Calculated properties

An In atom (neighbours O at 2.10, 2.24, 2.26, 2.27, 2.31 and 2.35 Å; nearest metal Ga at 3.10 Å; 4.53 Å from the defect) at an O vacancy (charge +1; the missing O was bonded to 2 In and 1 Ga; nearest metals In at 2.0 Å, In at 2.1 Å, Ga at 2.8 Å, Zn at 3.7 Å and Ga at 3.8 Å) in amorphous In-Ga-Zn oxide (In:Ga:Zn = 2:1:1) was studied in LAK on r²SCAN geometries (remark: not checked against measurements; a learned potential made the glass; the isotropic part lacks core polarization; this form is never the stable one in HSE06), where its isotropic ¹¹⁵In hyperfine coupling equals 21.6 MHz, its principal ¹¹⁵In hyperfine value (smallest in size) equals 21.1 MHz, its principal ¹¹⁵In hyperfine value (middle in size) equals 21.5 MHz and its principal ¹¹⁵In hyperfine value (largest in size) equals 22.1 MHz.
An In atom (neighbours O at 2.15, 2.16, 2.20, 2.21, 2.26 and 2.35 Å; nearest metal Zn at 3.16 Å; 5.27 Å from the defect) at an O vacancy (charge +1; the missing O was bonded to 2 In and 2 Zn; nearest metals Zn at 1.9 Å, In at 2.1 Å, In at 2.4 Å, Ga at 3.0 Å and Zn at 3.4 Å) in amorphous InGaZnO4 was studied in LAK on r²SCAN geometries (remark: not checked against measurements; a learned potential made the glass; it may ionize in a larger cell; the isotropic part lacks core polarization; this form is never the stable one in HSE06), where its isotropic ¹¹⁵In hyperfine coupling equals 68.7 MHz, its principal ¹¹⁵In hyperfine value (smallest in size) equals 67.9 MHz, its principal ¹¹⁵In hyperfine value (middle in size) equals 68.1 MHz and its principal ¹¹⁵In hyperfine value (largest in size) equals 70.1 MHz.
Within HSE06 on r²SCAN geometries, an In atom (neighbours O at 2.10, 2.16, 2.17, 2.18, 2.23 and 2.30 Å; nearest metal Zn at 3.11 Å; 3.36 Å from the defect) at interstitial H (charge 0; as H on metal; nearest metals Zn at 1.7 Å, In at 1.8 Å, Zn at 2.7 Å, Ga at 3.3 Å and In at 3.4 Å) in amorphous In-Ga-Zn oxide (In:Ga:Zn = 1:1:2) (remark: a learned potential made the glass; the structure isn't a minimum in HSE06; this method's Ga and In couplings were 30 to 70% too small in two measured radicals; the isotropic part lacks core polarization; this form is never the stable one in HSE06) is found to have an isotropic ¹¹⁵In hyperfine coupling of -94.4 MHz, a principal ¹¹⁵In hyperfine value (smallest in size) of -93.0 MHz, a principal ¹¹⁵In hyperfine value (middle in size) of -94.0 MHz and a principal ¹¹⁵In hyperfine value (largest in size) of -96.1 MHz.
An In atom (neighbours O at 2.07, 2.11, 2.12 and 2.35 Å; nearest metal Ga at 3.20 Å; 2.1 Å from the defect) at an O vacancy (charge +1; the missing O was bonded to 2 In and 1 Ga; nearest metals Ga at 1.9 Å, In at 2.1 Å, In at 2.7 Å, Ga at 3.5 Å and Ga at 3.5 Å) in a-InGaO (In:Ga = 1:2) was studied in LAK on r²SCAN geometries (remark: not checked against measurements; a learned potential made the glass; the isotropic part lacks core polarization; this form is never the stable one in HSE06), where its isotropic ¹¹⁵In hyperfine coupling equals 1363 MHz, its principal ¹¹⁵In hyperfine value (smallest in size) equals 1300 MHz, its principal ¹¹⁵In hyperfine value (middle in size) equals 1303 MHz and its principal ¹¹⁵In hyperfine value (largest in size) equals 1486 MHz.